Calculated properties

compound	space group	functional	theoretical bandgap energy [eV]
MgSiPAs	I212121	HSE06 hybrid DFT	1.9